Computed values

Compound  Method  Remark  Result
Au(111) on Ti-ended Ti3SiC2(0001) (312 MAX structure)  r²SCAN+rVV10  -  work of separation 4.37 J m⁻²; W_adh (upper limit 2 × metal surface energy) 2.45 J m⁻²; equilibrium wetting angle θeq 0 °; film–substrate separation 2.23 angstrom
LaTaO4(001) on MnS(100)  r²SCAN+rVV10  -  work of separation 0.85 J m⁻²; shortest film–substrate distance 2.05 angstrom; interface dipole barrier -1.56 eV
F-43m CdSe(110) on Cmc21 Mg2PN3(100)  r²SCAN+rVV10  -  work of separation 0.62 J m⁻²; shortest film–substrate distance 2.27 angstrom; interface dipole barrier 1.70 eV
PtSi(101) on Lu2O3(110)  r²SCAN+rVV10  this method failed a lab check: work of separation  work of separation 1.38 J m⁻²
Fm-3m Ag(111) on P41212 TeO2(101)  r²SCAN+rVV10  this method failed a lab check: work of separation  work of separation 0.61 J m⁻²
LaAlO3(11−20) covered by Ir(001)  r²SCAN+rVV10  this method failed a lab check: a work of adhesion's change between two substrates  work of separation 1.77 J m⁻²; W_adh (upper limit 2 × metal surface energy) 1.77 J m⁻²; equilibrium wetting angle θeq 120 °
Fm-3m Rh2P(111) on Pnma Pt3Ge2(100)  r²SCAN+rVV10  -  work of separation 3.00 J m⁻²; shortest film–substrate distance 2.51 angstrom; contact potential difference (CPD) -0.40 eV
I4/mmm Sr4As2O(001) on P213 RuSi(100)  r²SCAN+rVV10  -  work of separation 2.00 J m⁻²; shortest film–substrate distance 2.56 angstrom; interface dipole barrier -1.64 eV
Pnna SnWO4(010) on R-3 MgTiO3(01-12)  r²SCAN+rVV10  -  work of separation 0.70 J m⁻²; shortest film–substrate distance 2.20 angstrom; interface dipole barrier 0.52 eV
WC(10-11) on CaCd2As2(0001)  r²SCAN+rVV10  this method failed a lab check: work of separation  work of separation 2.31 J m⁻²
Ti2O(10-10) on MgTe2(100)  r²SCAN+rVV10  this method failed a lab check: work of separation  work of separation 2.75 J m⁻²
K2S3(110) on MnTe(0001)  r²SCAN+rVV10  -  work of separation 0.54 J m⁻²; shortest film–substrate distance 2.49 angstrom; interface dipole barrier -2.30 eV
LaS(100) on Ta3AlC2(0001)  r²SCAN+rVV10  -  work of separation 2.07 J m⁻²; shortest film–substrate distance 2.63 angstrom; contact potential difference (CPD) -3.07 eV
I-42d CuInTe2(110) on F-43m CuI(110)  r²SCAN+rVV10  -  work of separation 0.68 J m⁻²; shortest cross-interface distance d_min 2.50 angstrom; interface dipole potential step 0.08 eV
I-42d CuBSe2(101) on I41/amd In2S3(001)  r²SCAN+rVV10  -  work of separation 0.50 J m⁻²; shortest film–substrate distance 2.16 angstrom; interface dipole barrier 0.31 eV
Fm-3m PaN(110) on Pnma LaLuO3(001)  r²SCAN+rVV10  this method failed a lab check: work of separation  work of separation 1.90 J m⁻²